Calculated properties

[GW (G0W0 from r²SCAN)] SnPb7Se8 (P-1), neutral Se monovacancy (site 3 of 4), 32 atoms per supercell: calculated largest Eg near the Fermi energy = 0.281 eV, calculated HOMO-LUMO energy gap ΔEHL = 0.281 eV
[r2SCAN] NiTiGe2 (101) (P4/nmm), film 10.1 angstroms in thickness: mean density of states in a window of roughly ±0.2 eV centred on EF = 0.632 states/eV per atom